Q: What does PET-OMAD-S (machine-learned potential) give for HgMgTe₂ (#122)?
A: The bulk modulus B0 is 37 GPa.

Q: What does DFT (r2SCAN) give for PZO (#148)?
A: The hole eff. mass (directional harmonic avg.) is 0.825 m_0.

Task: estimate the DFT-PBEsol result for neutral hydrogen at an interstitial site (Hᵢ) in Pd₃Se₈ (#148) (44-atom cell).
Answer: electronic density of states near the Fermi level (within about 0.4 eV) 0.473 states/eV per atom

Task: estimate the vdW-DF-C09 result for a neutral sulfur vacancy (VS) (site 1 of 3) in PbS₃Sn₂ (#2) (36-atom cell, from the pure elements) (remark: doubtful: it includes the strain energy of another functional's geometry).
Answer: defect formation enthalpy ΔHf 2.33 eV

Task: estimate the LAK result for AuO₄Se (#82) (remark: doubtful: the average over energy may be far from the value at the Fermi level itself, and can even change the other way).
Answer: electronic density of states near the Fermi level (within about 0.4 eV) 0.464 states/eV per atom

Q: What does DFT (r2SCAN) give for Hf substituting for U in UIr2Si2 (I4/mmm) (1 in 6) (remark: doubtful: it includes the strain energy of another functional's geometry)?
A: The substitution energy is 0.36 eV.

Task: estimate the GW (G0W0 from PBE) result for AlGa₃In₆P₁₀ (#5).
Answer: calculated band-gap energy 1.64 eV

Q: What does DFT (r2SCAN) give for the (110) surface of InSnI3 (C2/m) (8.6 Å film)?
A: The electron affinity is 3.40 eV.

Task: estimate the r²SCAN+D3(BJ) result for the bismuth indate (11-20) surface (#161) (8.8 Å film).
Answer: calculated minimum direct band gap 2.621 eV

Q: What does HLE17 give for a neutral Ge-on-Hf antisite in Hf2SnGeO8 (P2/m) (24-atom cell)?
A: The calculated maximum gap around the Fermi energy is 1.979 eV and the calculated ε(lowest unoccupied) − ε(highest occupied) is 1.979 eV.

Q: What does hybrid DFT (HSE06) give for the (100) surface of Ca3Ir4Sn4 (I-43m) (8.0 Å film) (remark: doubtful: it includes the strain energy of another functional's geometry)?
A: The γ_surf is 1.41 J/m².

Task: estimate the MVS result for the H₆IrK₂Na (110) surface (#225) (8.5 Å film).
Answer: electron affinity 1.63 eV

Task: estimate the HSE12s result for the (100) surface of Ga7Al3 (C2/m) (7.4 Å film).
Answer: vacuum work function 4.20 eV

Task: estimate the hybrid DFT (HSE06) result for Ga substituting for Cu in stannite Cu2ZnSiTe4 (I-42m) (1 in 8).
Answer: calculated maximum gap around the Fermi energy 0.727 eV and calculated ε(lowest unoccupied) − ε(highest occupied) 0.000 eV
As measured, undoped Cu2ZnSiTe4 (tetragonal, I-42m) has a band gap of 1.47 eV.

Q: What does PET-MAD-S 1.6 (machine-learned potential) give for Cd₃Te₅Zn₂ (#119)?
A: The formation energy is -0.58 eV per atom.

Task: estimate the DFT (r2SCAN) result for Cs₄O₄Ru (#87) (remark: not the ground state).
Answer: mean atomic volume 24.6 A^3/atom

Task: estimate the DFT (r2SCAN) result for the (100) surface of YRhAu2 (I4/mmm) (6.0 Å film).
Answer: electronic density of states near the Fermi level (within about 0.2 eV) 0.692 states/eV per atom

Q: What does B1WC give for a neutral sulfur vacancy (VS) in MoS₂Te₆W₃ (#25) (24-atom cell) (remark: doubtful)?
A: The calculated maximum gap around the Fermi energy is 0.606 eV and the calculated ε(lowest unoccupied) − ε(highest occupied) is 0.606 eV.

Task: estimate the DFT (r2SCAN) result for the Ge₂LaLi (001) surface (#62) (5.4 Å film).
Answer: γ_surf 0.96 J/m²

Q: What does rev-vdW-DF2 give for the lead hafnate (11-20) surface (#148) (5.6 Å film) (remark: doubtful: it includes the strain energy of another functional's geometry)?
A: The γ_surf is 1.01 J/m².

Q: What does rVV10 give for Hf₂PSe₂ (#166)?
A: The elastic stiffness coefficient c33 is 62.20 GPa, the elastic stiffness coefficient c44 is 16.58 GPa and the Poisson's ratio νH in the Hill approximation is 0.251.

Task: estimate the hybrid DFT (HSE06) result for the (100) surface of MgLu2Ge2 (P4/mbm) (10.6 Å film) (remark: doubtful: it includes the strain energy of another functional's geometry).
Answer: γ_surf 1.48 J/m²

Task: estimate the DFT (r2SCAN) result for CuAgHPS4 (P1).
Answer: formation energy -0.28 eV per atom

Q: What does DFT (LDA) give for Cu₄P₂Sc (#166)?
A: The electronic density of states near the Fermi level (within about 0.2 eV) is 0.193 states/eV per atom.